{"formula": "rhombohedral chromic bromide", "xc": "r2SCAN+rVV10", "heat of formation [eV atom⁻¹]": -1.1, "measured": "formation enthalpy = -432.6 kJ/mol, or -1.121 eV/atom (298.15 K)"}
{"formula": "triclinic Pd(AsF₆)₂", "sg": "P-1", "xc": "r2SCAN+rVV10", "interlayer slip barrier per unit area [meV/Å^2]": 6.33, "interlayer slip barrier (harder-to-shear interface if there are two) [meV/Å^2]": 6.33}